Relaxed structures from a DFT study of these cases:
- a Ga dangling bond (backed by three N) with added NH2 near the interface of SiO2 on the polar faces of GaN
- a Ga dangling bond (backed by three N) near the interface of SiO2 on the polar faces of GaN

They can include metastable forms and reference structures, such as a clean host or a free molecule. Learned potentials proposed many of the starting structures, and made any amorphous part.

A periodic cell (Ga79H7N76O73Si33), relaxed in r2SCAN:
268
Lattice="11.4786 0 0 -0.4415 11.4701 0 0.483 -0.349 25.1699" pbc="T T T"
N 2.29 8.876 0.443
N 8.452 7.233 0.5
N 4.585 11.136 0.603
N 9.368 4.212 0.701
N 6.237 4.91 0.747
N 3.212 5.762 0.721
N 0.107 6.508 0.719
N 5.401 8.036 0.691
N 0.999 3.499 0.85
N 10.7 9.593 0.826
N 7.711 10.373 0.828
N 1.879 0.489 0.85
N 10.302 1.216 0.906
N 7.183 1.952 0.896
N 4.098 2.753 0.967
Ga 4.064 9.373 1.224
Ga 3.711 0.912 1.348
Ga 8.001 5.464 1.266
Ga 1.868 7.089 1.271
Ga 10.242 7.765 1.253
Ga 7.188 8.572 1.326
Ga 1.017 10.119 1.326
Ga 6.751 0.136 1.38
Ga 8.962 2.46 1.433
Ga 2.752 4.026 1.442
Ga 11.109 4.768 1.364
Ga 4.986 6.23 1.381
Ga 0.553 1.733 1.498
Ga 5.868 3.216 1.529
Ga 9.44 10.915 1.489
N 10.235 7.807 3.242
N 4.079 9.346 3.227
N 6.738 0.149 3.341
N 3.671 0.924 3.33
N 11.13 4.755 3.321
N 8.04 5.531 3.256
N 4.97 6.288 3.322
N 1.884 7.077 3.252
N 7.173 8.566 3.28
N 1.01 10.1 3.285
N 0.571 1.71 3.416
N 8.933 2.47 3.383
N 5.854 3.227 3.442
N 2.755 4.013 3.373
N 9.4 10.874 3.412
Ga 0.104 6.556 3.905
Ga 8.492 7.294 3.939
Ga 5.4 8.079 3.937
Ga 2.336 8.843 3.937
Ga 10.727 9.572 3.945
Ga 1.903 0.41 3.959
Ga 10.272 1.202 4.012
Ga 7.173 1.93 4.008
Ga 4.071 2.714 4.007
Ga 0.987 3.507 3.994
Ga 9.355 4.274 3.958
Ga 6.3 5.032 3.993
Ga 3.2 5.805 3.959
Ga 7.618 10.344 3.973
Ga 4.531 11.11 3.962
N 1.89 0.416 5.909
N 7.152 1.944 5.943
N 0.989 3.496 5.923
N 9.345 4.28 5.907
N 6.284 5.042 5.945
N 3.209 5.803 5.908
N 0.11 6.557 5.876
N 8.489 7.314 5.901
N 5.411 8.078 5.917
N 2.338 8.852 5.901
N 10.733 9.592 5.897
N 7.613 10.35 5.93
N 4.531 11.119 5.929
N 10.267 1.197 5.953
N 4.066 2.732 5.959
Ga 0.578 1.7 6.542
Ga 8.918 2.483 6.524
Ga 11.128 4.761 6.512
Ga 1.881 7.067 6.528
Ga 10.254 7.825 6.538
Ga 9.394 10.855 6.534
Ga 6.739 0.16 6.577
Ga 3.643 0.931 6.558
Ga 5.848 3.251 6.567
Ga 2.739 4.034 6.565
Ga 8.037 5.552 6.601
Ga 4.958 6.303 6.603
Ga 7.176 8.575 6.59
Ga 4.098 9.343 6.584
Ga 1.008 10.117 6.559
N 8.895 2.479 8.446
N 11.117 4.729 8.441
N 6.748 0.17 8.537
N 3.645 0.949 8.511
N 0.589 1.688 8.488
N 5.842 3.268 8.517
N 2.714 4.06 8.509
N 1.883 7.075 8.47
N 10.25 7.842 8.489
N 1.019 10.137 8.527
N 9.408 10.852 8.478
N 8.019 5.562 8.568
N 4.946 6.302 8.585
N 7.187 8.58 8.565
N 4.11 9.347 8.566
Ga 10.25 1.213 8.996
Ga 0.099 6.523 9.013
Ga 7.155 1.98 9.15
Ga 4.046 2.777 9.077
Ga 0.964 3.477 9.144
Ga 9.35 4.242 9.104
Ga 2.311 8.836 9.141
Ga 4.533 11.167 9.143
Ga 1.903 0.443 9.202
Ga 3.162 5.818 9.241
Ga 8.526 7.325 9.247
Ga 5.445 8.06 9.231
Ga 10.743 9.605 9.167
Ga 7.659 10.373 9.175
Ga 6.258 5.025 9.258
N 10.213 1.24 10.874
N 0.088 6.468 10.876
N 3.995 2.835 10.963
N 9.32 4.213 11.017
N 7.115 1.986 11.108
N 0.915 3.418 11.112
N 2.335 8.85 11.108
N 7.727 10.4 11.127
N 4.523 11.183 11.135
N 1.948 0.479 11.241
N 3.113 5.857 11.228
N 10.814 9.62 11.154
N 6.216 5.016 11.275
N 8.566 7.33 11.252
N 5.465 8.084 11.257
Ga 4.104 9.372 11.504
Ga 11.082 4.745 11.588
Ga 9.53 10.969 11.632
Ga 6.787 0.189 11.73
Ga 3.75 1.11 11.744
Ga 0.432 1.61 11.663
Ga 8.912 2.453 11.688
Ga 5.725 3.171 11.746
Ga 1.698 7.11 11.748
Ga 10.431 7.784 11.741
Ga 2.66 4.014 11.808
Ga 8.054 5.489 11.772
Ga 7.271 8.649 11.909
Ga 1.095 10.159 11.889
Ga 4.888 6.303 11.978
O 11.04 0.348 13.136
O 4.867 2.049 13.215
N 0.347 7.625 13.168
H 2.616 3.865 13.325
O 11.04 5.072 13.377
O 6.706 -0.08 13.488
O 9.06 2.028 13.456
O 8.352 5.142 13.51
O 1.599 10.015 13.645
H 0.18 6.785 13.719
O 7.356 8.959 13.704
O 4.828 6.283 13.806
H 0.498 8.407 13.794
Si 9.927 0.92 14.242
Si 9.737 5.208 14.309
Si 7.129 10.4 14.414
O 3.111 8.024 14.666
O 8.602 11.093 14.686
Si 4.949 2.426 14.821
O 6.11 3.58 14.879
Si 2.484 9.516 14.89
O 3.72 10.549 14.957
Si 3.907 6.649 15.078
O 9.769 6.627 15.165
O 3.489 2.947 15.3
O 2.744 5.505 15.283
O 9.855 4.055 15.408
O 10.694 1.56 15.513
O 5.381 1.211 15.787
O 0.922 3.523 15.803
O 6.234 10.327 15.78
Si 2.459 4.035 15.924
O 7.463 5.758 15.983
Si 4.818 11.081 16.02
Si 10.88 3.056 16.124
Si 6.824 4.253 16.179
Si 8.674 6.823 16.345
O 1.636 9.48 16.256
O 4.744 6.823 16.498
O 8.379 8.422 16.56
O 7.832 3.181 16.847
O 10.619 9.833 16.847
O 5.614 4.477 17.24
O 2.714 4.136 17.489
Si 0.613 9.545 17.49
Si 9.133 9.566 17.455
O 4.24 10.754 17.493
O 10.355 3.073 17.674
O 8.226 10.897 17.687
Si 5.301 5.967 17.801
O 9.206 6.355 17.808
Si 8.786 3.091 18.163
O 0.624 8.131 18.304
O 1.061 10.755 18.488
O 6.669 6.439 18.593
Si 2.833 4.86 18.905
O 4.125 5.848 18.904
Si 4.907 -0.264 19.034
Si 8.053 0.185 19.011
O 8.494 1.729 18.961
Si 8.187 5.94 19.01
O 9.457 9.086 18.977
O 6.469 0.075 19.136
O 8.367 4.328 19.14
O 1.523 5.757 19.201
O 4.088 1.112 19.306
Si 1.041 7.244 19.605
O 3.01 3.63 19.916
Si 1.261 -0.164 20.005
O 4.03 9.976 20.015
O 1.709 1.378 20.224
Si 3.191 2.073 20.268
O 2.287 7.987 20.309
Si 9.518 10.022 20.313
O 8.195 10.933 20.345
O 10.743 11.076 20.348
O 8.63 6.63 20.398
O 11.267 7.032 20.63
Si 2.877 9.34 20.97
O 1.691 10.439 21.05
Si 9.812 7.311 21.273
O 9.622 8.91 21.461
O 3.963 2.188 21.678
O 5.353 0.038 22.329
O 3.253 8.945 22.505
Si 4.839 1.474 22.811
O 9.649 6.721 22.8
O 5.749 8.967 23.406
O 4.91 4.47 23.514
O 11.063 4.598 23.545
O 1.111 7.664 23.512
O 6.05 2.24 23.579
O 9.774 2.243 23.617
O 8.355 4.42 23.631
O 2.323 5.059 23.561
O 1.122 1.213 23.73
O 6.976 6.578 23.655
O 7.787 -0.233 23.795
O 4.281 6.917 23.8
Si 2.275 8.719 23.798
O 8.352 8.652 23.789
Ga 5.602 10.704 23.78
O 9.916 10.675 23.815
Ga 0.758 5.912 23.929
Si 8.533 7.065 23.923
O 1.621 10.216 23.877
O 3.704 1.031 23.954
Si 9.785 3.782 24.046
Ga 6.598 4.012 23.969
Ga 10.856 0.913 24.102
Si 3.773 5.394 24.094
Si 5.736 7.569 24.089
Si 8.449 10.183 24.225
Si 2.306 0.294 24.259
H 7.632 1.573 25.039
H 1.493 3.1 24.996
H 11.132 9.365 24.979
H 4.661 2.432 25.121

A periodic cell (Ga79H7N76O73Si33, charge +1, net moment 1 μB), relaxed in r2SCAN:
268
Lattice="11.4786 0 0 -0.4415 11.4701 0 0.483 -0.349 25.1699" pbc="T T T"
N 2.287 8.87 0.439
N 8.448 7.229 0.497
N 4.582 11.132 0.602
N 9.364 4.208 0.7
N 6.234 4.908 0.745
N 3.209 5.757 0.719
N 0.103 6.504 0.714
N 5.397 8.031 0.686
N 1.876 0.484 0.848
N 0.995 3.495 0.849
N 10.696 9.587 0.824
N 7.708 10.368 0.828
N 10.299 1.211 0.904
N 7.179 1.948 0.893
N 4.093 2.748 0.96
Ga 10.238 7.759 1.245
Ga 4.059 9.367 1.218
Ga 3.707 0.906 1.343
Ga 8 5.462 1.261
Ga 1.863 7.085 1.263
Ga 7.185 8.567 1.319
Ga 1.013 10.113 1.319
Ga 6.749 0.132 1.376
Ga 8.96 2.455 1.427
Ga 2.747 4.022 1.438
Ga 11.105 4.764 1.358
Ga 4.982 6.228 1.377
Ga 0.549 1.728 1.492
Ga 5.864 3.212 1.521
Ga 9.437 10.91 1.484
N 1.881 7.073 3.249
N 10.232 7.803 3.24
N 4.075 9.341 3.224
N 6.735 0.145 3.339
N 3.667 0.92 3.327
N 11.128 4.751 3.319
N 8.037 5.527 3.255
N 4.967 6.284 3.32
N 7.17 8.561 3.277
N 1.007 10.095 3.282
N 0.567 1.706 3.414
N 8.93 2.466 3.381
N 5.851 3.223 3.437
N 2.752 4.008 3.371
N 9.396 10.869 3.411
Ga 0.102 6.552 3.899
Ga 8.489 7.29 3.935
Ga 5.398 8.075 3.932
Ga 2.333 8.838 3.932
Ga 10.725 9.567 3.94
Ga 1.9 0.405 3.954
Ga 10.269 1.197 4.006
Ga 7.17 1.925 4.002
Ga 4.068 2.708 4.002
Ga 0.985 3.502 3.99
Ga 9.352 4.269 3.953
Ga 6.297 5.027 3.987
Ga 3.197 5.801 3.955
Ga 7.615 10.339 3.968
Ga 4.528 11.105 3.957
N 1.886 0.413 5.906
N 7.146 1.941 5.939
N 0.985 3.493 5.922
N 9.341 4.278 5.905
N 6.279 5.039 5.942
N 3.205 5.8 5.907
N 0.106 6.555 5.875
N 8.486 7.311 5.901
N 5.407 8.075 5.915
N 2.334 8.849 5.899
N 10.729 9.589 5.896
N 7.609 10.347 5.927
N 4.526 11.117 5.926
N 10.263 1.194 5.95
N 4.061 2.73 5.956
Ga 0.573 1.698 6.539
Ga 8.912 2.48 6.52
Ga 11.123 4.76 6.509
Ga 1.877 7.067 6.525
Ga 10.25 7.824 6.536
Ga 9.389 10.853 6.53
Ga 6.734 0.158 6.574
Ga 3.639 0.928 6.555
Ga 5.843 3.248 6.563
Ga 2.735 4.032 6.562
Ga 8.032 5.55 6.598
Ga 4.953 6.302 6.6
Ga 7.17 8.573 6.588
Ga 4.093 9.341 6.581
Ga 1.003 10.115 6.558
N 8.89 2.476 8.442
N 11.114 4.727 8.44
N 6.743 0.167 8.535
N 3.641 0.947 8.508
N 0.585 1.686 8.485
N 5.838 3.266 8.514
N 2.708 4.059 8.509
N 1.88 7.074 8.469
N 10.248 7.84 8.49
N 1.016 10.135 8.527
N 9.404 10.848 8.475
N 8.015 5.561 8.566
N 4.942 6.3 8.583
N 7.183 8.577 8.563
N 4.107 9.345 8.563
Ga 10.247 1.209 8.996
Ga 0.099 6.52 9.015
Ga 7.151 1.976 9.15
Ga 4.044 2.772 9.077
Ga 0.961 3.471 9.145
Ga 9.347 4.238 9.102
Ga 2.31 8.834 9.144
Ga 4.528 11.164 9.145
Ga 1.901 0.442 9.205
Ga 3.161 5.816 9.242
Ga 8.523 7.323 9.248
Ga 5.44 8.058 9.233
Ga 10.741 9.604 9.171
Ga 7.656 10.37 9.175
Ga 6.253 5.021 9.259
N 10.205 1.24 10.871
N 0.085 6.47 10.877
N 3.986 2.839 10.963
N 9.316 4.21 11.014
N 7.108 1.986 11.106
N 0.905 3.416 11.113
N 2.331 8.85 11.108
N 7.722 10.4 11.126
N 4.516 11.184 11.134
N 1.942 0.483 11.238
N 3.105 5.859 11.227
N 10.81 9.623 11.155
N 6.211 5.015 11.273
N 8.563 7.33 11.251
N 5.46 8.085 11.257
Ga 4.098 9.376 11.515
Ga 11.075 4.749 11.594
Ga 9.522 10.97 11.638
Ga 6.779 0.191 11.733
Ga 0.421 1.606 11.674
Ga 8.903 2.453 11.692
Ga 3.744 1.113 11.752
Ga 5.718 3.172 11.755
Ga 2.652 4.018 11.809
Ga 8.047 5.493 11.777
Ga 1.693 7.118 11.761
Ga 10.425 7.79 11.751
Ga 7.263 8.651 11.914
Ga 1.09 10.164 11.894
Ga 4.883 6.308 11.984
O 11.043 0.358 13.13
O 4.866 2.049 13.211
N 0.34 7.63 13.173
H 2.599 3.874 13.326
O 11.036 5.079 13.376
O 6.704 -0.082 13.487
O 9.059 2.028 13.454
O 8.353 5.133 13.505
O 1.604 10.022 13.64
H 0.174 6.794 13.728
O 7.348 8.958 13.704
O 4.822 6.277 13.804
H 0.491 8.415 13.797
Si 9.927 0.923 14.245
Si 9.735 5.208 14.316
Si 7.128 10.4 14.418
O 3.108 8.024 14.649
O 8.605 11.088 14.67
Si 4.946 2.43 14.822
O 6.112 3.579 14.872
Si 2.485 9.517 14.89
O 3.724 10.546 14.952
Si 3.901 6.651 15.078
O 9.764 6.629 15.16
O 3.485 2.957 15.286
O 2.736 5.509 15.279
O 9.855 4.05 15.404
O 10.694 1.559 15.513
O 5.374 1.213 15.784
O 0.92 3.523 15.801
O 6.235 10.334 15.782
Si 2.455 4.039 15.925
O 7.464 5.758 15.974
Si 4.815 11.083 16.023
Si 10.88 3.056 16.129
Si 6.823 4.255 16.177
O 1.633 9.478 16.25
Si 8.67 6.825 16.345
O 4.74 6.828 16.492
O 8.377 8.425 16.555
O 7.83 3.182 16.845
O 10.617 9.834 16.843
O 5.608 4.482 17.23
O 2.714 4.137 17.488
Si 0.61 9.542 17.486
Si 9.132 9.566 17.455
O 4.234 10.754 17.492
O 10.352 3.075 17.675
O 8.225 10.898 17.685
Si 5.299 5.972 17.797
O 9.204 6.356 17.806
Si 8.782 3.092 18.165
O 0.623 8.127 18.296
O 1.06 10.749 18.487
O 6.668 6.442 18.585
Si 2.833 4.864 18.904
O 4.124 5.854 18.899
Si 4.904 -0.26 19.032
Si 8.05 0.185 19.009
O 8.491 1.73 18.961
Si 8.184 5.942 19.008
O 9.457 9.085 18.976
O 6.466 0.078 19.131
O 8.362 4.33 19.139
O 1.523 5.76 19.201
O 4.085 1.116 19.303
Si 1.036 7.245 19.601
O 3.014 3.635 19.915
Si 1.255 -0.161 20
O 4.03 9.983 20.02
O 1.695 1.385 20.205
Si 3.178 2.075 20.255
O 2.277 7.996 20.31
Si 9.513 10.022 20.312
O 8.19 10.933 20.343
O 8.625 6.63 20.398
O 10.739 11.074 20.35
O 11.263 7.034 20.627
Si 2.87 9.348 20.965
O 1.693 10.456 21.052
Si 9.808 7.313 21.268
O 9.615 8.91 21.462
O 3.935 2.175 21.678
O 5.388 0.053 22.321
O 3.249 8.959 22.506
Si 4.822 1.475 22.801
O 9.65 6.72 22.798
O 5.738 8.963 23.404
O 4.908 4.461 23.511
O 11.064 4.585 23.543
O 1.113 7.652 23.505
O 9.762 2.234 23.623
O 6.029 2.253 23.57
O 8.358 4.42 23.626
O 2.319 5.043 23.563
O 1.121 1.213 23.733
O 6.972 6.568 23.653
O 7.781 -0.234 23.8
O 4.28 6.905 23.79
O 8.336 8.647 23.79
Si 2.267 8.715 23.791
Ga 5.598 10.698 23.785
O 9.912 10.668 23.816
O 3.709 0.994 23.944
Ga 0.753 5.904 23.919
Si 8.531 7.06 23.916
O 1.597 10.205 23.881
Si 9.785 3.775 24.043
Ga 6.604 4.034 23.964
Ga 10.853 0.907 24.095
Si 3.766 5.387 24.092
Si 5.732 7.563 24.083
Si 8.444 10.178 24.223
Si 2.297 0.282 24.256
H 7.637 1.567 25.037
H 1.489 3.096 24.994
H 11.128 9.361 24.977
H 4.654 2.429 25.115

A periodic cell (Ga79H7N76O73Si33, charge +2), relaxed in r2SCAN:
268
Lattice="11.4786 0 0 -0.4415 11.4701 0 0.483 -0.349 25.1699" pbc="T T T"
N 2.289 8.869 0.439
N 8.45 7.227 0.497
N 4.584 11.13 0.602
N 9.366 4.206 0.702
N 6.236 4.908 0.745
N 3.212 5.756 0.719
N 0.105 6.502 0.712
N 5.399 8.03 0.684
N 1.878 0.481 0.849
N 0.997 3.494 0.849
N 10.697 9.584 0.826
N 7.71 10.366 0.83
N 10.302 1.209 0.904
N 7.181 1.947 0.893
N 4.094 2.746 0.958
Ga 10.239 7.756 1.241
Ga 4.061 9.365 1.213
Ga 3.709 0.904 1.336
Ga 8.002 5.461 1.258
Ga 1.865 7.084 1.258
Ga 7.187 8.565 1.314
Ga 1.015 10.111 1.315
Ga 6.751 0.13 1.371
Ga 8.963 2.454 1.423
Ga 2.749 4.022 1.434
Ga 11.108 4.764 1.353
Ga 4.984 6.229 1.374
Ga 0.552 1.727 1.488
Ga 5.865 3.211 1.517
Ga 9.439 10.909 1.48
N 1.883 7.071 3.249
N 10.234 7.801 3.241
N 4.077 9.34 3.224
N 6.737 0.144 3.338
N 3.669 0.919 3.326
N 11.13 4.751 3.319
N 8.039 5.526 3.256
N 4.97 6.283 3.321
N 7.172 8.559 3.277
N 1.009 10.094 3.282
N 0.57 1.705 3.414
N 8.932 2.464 3.381
N 5.853 3.221 3.436
N 2.755 4.007 3.371
N 9.399 10.868 3.411
Ga 0.106 6.55 3.898
Ga 8.492 7.288 3.934
Ga 5.401 8.074 3.931
Ga 2.336 8.836 3.931
Ga 10.728 9.564 3.939
Ga 1.904 0.403 3.951
Ga 10.272 1.194 4.004
Ga 7.173 1.922 3.999
Ga 4.071 2.706 4
Ga 0.988 3.5 3.989
Ga 9.356 4.266 3.952
Ga 6.3 5.025 3.986
Ga 3.2 5.8 3.954
Ga 7.618 10.336 3.966
Ga 4.531 11.103 3.955
N 1.886 0.413 5.906
N 10.263 1.194 5.95
N 7.146 1.942 5.938
N 0.986 3.495 5.923
N 9.341 4.279 5.907
N 6.28 5.04 5.942
N 3.205 5.801 5.908
N 0.107 6.556 5.876
N 8.487 7.312 5.903
N 5.407 8.076 5.916
N 2.334 8.85 5.9
N 10.73 9.59 5.897
N 7.609 10.348 5.927
N 4.526 11.117 5.926
N 4.061 2.731 5.956
Ga 0.573 1.699 6.54
Ga 8.911 2.481 6.52
Ga 11.123 4.762 6.511
Ga 1.877 7.069 6.527
Ga 10.25 7.825 6.539
Ga 9.387 10.854 6.531
Ga 6.732 0.158 6.574
Ga 3.638 0.929 6.556
Ga 5.842 3.25 6.563
Ga 2.736 4.033 6.564
Ga 8.031 5.552 6.599
Ga 4.953 6.304 6.602
Ga 7.169 8.575 6.59
Ga 4.092 9.343 6.583
Ga 1.002 10.117 6.561
N 8.889 2.477 8.442
N 11.115 4.73 8.443
N 6.743 0.168 8.536
N 3.641 0.949 8.509
N 0.585 1.687 8.485
N 5.837 3.267 8.514
N 2.707 4.061 8.512
N 1.88 7.077 8.471
N 10.248 7.842 8.493
N 1.016 10.137 8.53
N 9.404 10.848 8.475
N 8.015 5.562 8.567
N 4.941 6.302 8.585
N 7.183 8.577 8.565
N 4.106 9.346 8.564
Ga 10.248 1.209 8.999
Ga 0.102 6.521 9.022
Ga 4.046 2.771 9.08
Ga 0.962 3.469 9.15
Ga 9.347 4.238 9.104
Ga 1.901 0.443 9.211
Ga 7.151 1.976 9.153
Ga 3.162 5.817 9.247
Ga 5.439 8.06 9.239
Ga 2.311 8.836 9.151
Ga 10.742 9.607 9.178
Ga 7.656 10.371 9.18
Ga 4.528 11.164 9.15
Ga 6.253 5.021 9.262
Ga 8.524 7.325 9.253
N 10.201 1.244 10.872
N 0.084 6.476 10.884
N 3.979 2.846 10.965
N 9.316 4.212 11.014
N 7.104 1.99 11.106
N 0.899 3.418 11.117
N 2.329 8.853 11.114
N 7.72 10.402 11.128
N 4.513 11.188 11.136
N 1.94 0.489 11.24
N 3.099 5.866 11.231
N 10.807 9.627 11.159
N 6.21 5.017 11.272
N 8.562 7.333 11.253
N 5.456 8.089 11.259
Ga 4.095 9.382 11.53
Ga 11.072 4.755 11.602
Ga 9.517 10.975 11.648
Ga 6.774 0.195 11.739
Ga 0.415 1.607 11.687
Ga 8.898 2.456 11.7
Ga 3.741 1.118 11.762
Ga 5.714 3.177 11.766
Ga 2.648 4.024 11.81
Ga 8.043 5.499 11.782
Ga 1.689 7.127 11.779
Ga 10.421 7.797 11.763
Ga 7.257 8.655 11.922
Ga 1.086 10.172 11.903
Ga 4.883 6.314 11.991
O 11.048 0.369 13.13
O 4.862 2.05 13.207
N 0.333 7.638 13.182
H 2.578 3.888 13.329
O 11.034 5.084 13.379
O 6.704 -0.082 13.489
O 9.059 2.027 13.455
O 8.356 5.121 13.501
O 1.598 10.025 13.645
H 0.166 6.806 13.745
O 7.336 8.958 13.708
O 4.825 6.268 13.804
H 0.484 8.427 13.801
Si 9.928 0.925 14.252
Si 9.733 5.208 14.324
Si 7.126 10.403 14.426
O 3.108 8.02 14.618
O 8.611 11.082 14.655
Si 4.939 2.434 14.824
O 6.106 3.579 14.867
Si 2.489 9.512 14.888
O 3.731 10.537 14.942
Si 3.897 6.651 15.074
O 9.759 6.63 15.156
O 3.473 2.963 15.269
O 2.729 5.511 15.266
O 9.852 4.044 15.402
O 10.692 1.558 15.519
O 5.358 1.214 15.782
O 0.914 3.526 15.803
O 6.237 10.347 15.789
Si 2.448 4.044 15.924
O 7.461 5.76 15.96
Si 4.808 11.083 16.024
Si 10.877 3.056 16.138
Si 6.818 4.259 16.173
O 1.645 9.46 16.25
Si 8.665 6.828 16.345
O 4.73 6.836 16.487
O 8.377 8.428 16.551
O 7.824 3.188 16.84
O 10.628 9.817 16.834
O 5.6 4.49 17.22
O 2.716 4.147 17.483
Si 0.618 9.528 17.485
Si 9.143 9.563 17.451
O 4.217 10.752 17.487
O 10.344 3.077 17.679
O 8.247 10.902 17.676
Si 5.295 5.979 17.793
O 9.199 6.353 17.802
Si 8.772 3.094 18.165
O 0.63 8.114 18.295
O 1.065 10.737 18.484
O 6.665 6.448 18.576
Si 2.837 4.866 18.905
O 4.122 5.863 18.896
Si 8.056 0.181 18.998
O 8.477 1.73 18.956
Si 8.178 5.943 19.006
O 9.465 9.082 18.972
Si 4.466 11.201 19.028
O 6.472 0.052 19.107
O 8.35 4.331 19.139
O 1.525 5.751 19.215
O 4.101 1.111 19.313
Si 1.037 7.239 19.605
O 3.034 3.631 19.906
Si 1.258 -0.163 19.993
O 4.035 9.975 20.019
O 1.696 1.385 20.186
Si 3.179 2.07 20.247
O 2.272 7.994 20.322
Si 9.516 10.02 20.308
O 8.194 10.933 20.335
O 8.62 6.63 20.396
O 10.745 11.069 20.351
O 11.261 7.031 20.628
Si 2.87 9.349 20.963
O 1.702 10.464 21.052
Si 9.806 7.313 21.263
O 9.61 8.909 21.462
O 3.912 2.169 21.686
O 5.409 0.064 22.312
O 3.252 8.969 22.51
Si 4.816 1.474 22.795
O 9.654 6.719 22.797
O 5.738 8.963 23.402
O 4.914 4.464 23.507
O 11.069 4.576 23.546
O 1.116 7.647 23.503
O 9.755 2.228 23.633
O 6.017 2.261 23.569
O 8.364 4.424 23.629
O 2.32 5.035 23.567
O 1.125 1.216 23.738
O 6.973 6.562 23.653
O 7.783 -0.234 23.807
O 4.282 6.903 23.788
O 8.332 8.643 23.794
Si 2.265 8.715 23.786
Ga 5.6 10.697 23.779
O 9.915 10.663 23.821
O 3.718 0.969 23.945
Ga 0.754 5.9 23.909
Si 8.533 7.056 23.911
O 1.584 10.199 23.888
Si 9.788 3.771 24.042
Ga 6.611 4.044 23.958
Ga 10.856 0.904 24.087
Si 3.766 5.385 24.09
Si 5.734 7.561 24.078
Si 8.447 10.175 24.221
Si 2.297 0.275 24.254
H 7.644 1.565 25.036
H 1.491 3.095 24.994
H 11.13 9.358 24.978
H 4.658 2.428 25.113
